Simulation summary

Calculations on Cs₃Rb₅O₄ (#160) with RPBE yield a Hill shear modulus of 2.49 GPa, a VRH-averaged elastic modulus E of 6.47 GPa and a Voigt-Reuss-Hill Poisson ratio ν_VRH of 0.299. With MACE-MPA-0 (machine-learned potential), we obtain for CoPtCu₂ (#99) a Hill shear modulus of 72.27 GPa, a VRH-averaged elastic modulus E of 189.1 GPa, a C11 of 282.3 GPa, a C12 of 78.48 GPa, a C13 of 138.8 GPa and a C33 of 203.0 GPa.